Calculated properties

Formula & Symmetry & Theory & Result \\
\hline
Rb$_{2}$WOCl$_{5}$ & I4mm & GGA-PBEsol & volume per atom 26.3 Å³ per atom \\
TaWV$_{2}$C$_{4}$ & P3m1 & PET-OMat-S (machine-learned potential) & lowest Γ-point phonon frequency excluding acoustic modes (imaginary reported as negative) 101.0 1/cm \\